Within DFT-r2SCAN, LuZrPd2 (P4/nmm) (species: H2) is found to have an exothermicity of the H₂ uptake reaction of 1.63 eV per molecule and a relative mass taken up as H₂ in the first step of 0.14 %.